Simulation summary

| Formula | Space group | Case | experiment | Functional | Remark | Result |
|---|---|---|---|---|---|---|
| 2H-GaS | - | - | - | r2SCAN+rVV10 | - | CBM effective mass 0.58 mₑ |
| Na2ReI6 | R-3 | - | - | GGA-PBE | doubtful: it includes the strain energy of another functional's geometry | E_f -0.65 eV per atom |
| SiC | R-3m | (11-20) surface, 13.9 Å film | SiC (phase not stated): work function 3.5 eV (apparent (Richardson) work function, thermionic emission) | GGA-PBE | - | electron work function 4.81 eV |
| Co4NiSi10 | R-3m | - | - | MACE-MPA-0 (machine-learned potential) | - | C44 60.15 GPa; Poisson's ratio (Voigt–Reuss–Hill average) 0.337 |
| tetragonal WSi2 | I4/mmm | under -3.6% of biaxial strain in the (001) plane | - | LDA | - | average DOS within approximately ±0.4 eV of the Fermi level 0.158 states/eV per atom |
| TaNb2C3 | Immm | (001) slab, 19.0 Å thick film | - | PET-OMAD-S (machine-learned potential) | - | surface energy per unit area 3.14 J m⁻² |
| LiAg | P63/mmc | (10-10) slab, 12.7 Å thick film | - | GGA-PBEsol | - | average DOS within approximately ±0.2 eV of the Fermi level 0.359 states/eV per atom |
| SrPt2 | Fd-3m | neutral H interstitial, 24-atom cell, Pt-rich | - | MACE-MPA-0 (machine-learned potential) | - | formation enthalpy 0.18 eV |
| In4GaSb5 | R3m | - | - | SevenNet-l3i5 (machine-learned potential) | - | C44 11.44 GPa |
| Ga2PAs | P3m1 | (11-20) slab, 7.8 Å thick film | - | GGA-PBEsol | - | mean NN distance 2.348 Å; slab thickness between the outermost nuclei 6.500 Å; shortest interatomic distance d_min 2.299 Å |
| ScAlN2 | P4/mmm | (110) slab, 10.7 Å thick film | - | GGA-PBEsol | - | valence band maximum below the vacuum level 3.68 eV |
| trigonal Te | - | (0001) slab, 10.0 Å thick film | Te (hexagonal, P3121): work function 4.95 eV | HSE06+D3(BJ) | - | electron work function 4.68 eV |